Calculated properties

| Formula | Symmetry | Case | Method | Remark | Result |
|---|---|---|---|---|---|
| tetragonal Sr4AuGa(110) surface | P4/mmm | slab thickness = 8.2 Å | r2SCAN | - | mean nearest-neighbour distance 3.275 Å; separation of the film's two opposite outermost atomic planes 5.592 Å; smallest interatomic separation 3.150 Å |
| tetragonal BaMgZnGa2(100) surface | I-4m2 | slab thickness = 4.5 Å | r2SCAN | - | mean nearest-neighbour distance 2.718 Å; separation of the film's two opposite outermost atomic planes 3.669 Å; smallest interatomic separation 2.476 Å |
| SrZrPI | R3m | (11-20) surface, 8.1 Å film | r2SCAN | - | mean nearest-neighbour distance 2.737 Å; separation of the film's two opposite outermost atomic planes 7.107 Å; smallest interatomic separation 2.487 Å |
| Pd8Ag | - | (100)-oriented film, film thickness ~8 Å, {110}-oriented with respect to the parent cubic axes, Au in place of the outermost Pd | PBEsol | - | mean nearest-neighbour distance 2.735 Å; distance between the outermost atomic planes 7.044 Å; minimum distance d_min from a substitution site to any atom in the rest of the slab 2.756 Å |
| beta-YF3-type gadolinium fluoride(010) surface | - | slab thickness = 3.5 Å | PBEsol | - | mean nearest-neighbour distance 2.225 Å; separation of the film's two opposite outermost atomic planes 2.688 Å; smallest interatomic separation 2.219 Å |
| tetragonal Cs4RuO4(100) surface | I4/m | slab thickness = 12.8 Å | HSE06 | not the ground state | mean nearest-neighbour distance 2.291 Å; separation of the film's two opposite outermost atomic planes 12.34 Å; smallest interatomic separation 1.852 Å |
| monoclinic B3NPAs(010) surface | Cm | slab thickness = 4.4 Å | r2SCAN | - | mean nearest-neighbour distance 1.667 Å; separation of the film's two opposite outermost atomic planes 3.696 Å; smallest interatomic separation 1.409 Å |
| Ti2NbCN2 | I4mm | (100) surface, 7.6 Å film | r2SCAN | - | mean nearest-neighbour distance 2.056 Å; separation of the film's two opposite outermost atomic planes 6.185 Å; smallest interatomic separation 1.990 Å |
| rhombohedral Cs2K2HgSb2(11-20) surface | R-3m | slab thickness = 6.1 Å | HSE06 | - | mean nearest-neighbour distance 3.224 Å; separation of the film's two opposite outermost atomic planes 3.664 Å; smallest interatomic separation 2.685 Å |
| tetragonal La4InTe3(100) surface | I4/mmm | slab thickness = 9.6 Å | r2SCAN | - | mean nearest-neighbour distance 3.185 Å; separation of the film's two opposite outermost atomic planes 6.846 Å; smallest interatomic separation 3.095 Å |
| tetragonal WFe5Al4(110) surface | P4/mmm | slab thickness = 8.1 Å | r2SCAN | - | mean nearest-neighbour distance 2.524 Å; separation of the film's two opposite outermost atomic planes 7.636 Å; smallest interatomic separation 2.468 Å |
| orthorhombic Ag4Cu(100) surface | Cmcm | slab thickness = 4.0 Å | r2SCAN | - | mean nearest-neighbour distance 2.700 Å; separation of the film's two opposite outermost atomic planes 3.019 Å; smallest interatomic separation 2.588 Å |
| rhombohedral MgSnP(10-11) surface | R-3m | slab thickness = 7.6 Å | r2SCAN | - | mean nearest-neighbour distance 2.487 Å; separation of the film's two opposite outermost atomic planes 6.797 Å; smallest interatomic separation 2.457 Å |
| trigonal Co3AuSn2(10-10) surface | P-3m1 | slab thickness = 7.5 Å | r2SCAN | - | mean nearest-neighbour distance 2.487 Å; separation of the film's two opposite outermost atomic planes 7.775 Å; smallest interatomic separation 2.300 Å |
| monoclinic PdNb2S2Se4 | C2/m | freestanding sheet, 2-layer stack | r2SCAN+rVV10 | - | mean nearest-neighbour distance 2.459 Å; distance between the outermost atomic planes 9.594 Å; average interlayer spacing 6.078 Å |
| rhombohedral CoNiAl6(11-20) surface | R3m | slab thickness = 5.5 Å | r2SCAN | - | mean nearest-neighbour distance 2.562 Å; separation of the film's two opposite outermost atomic planes 4.238 Å; smallest interatomic separation 2.325 Å |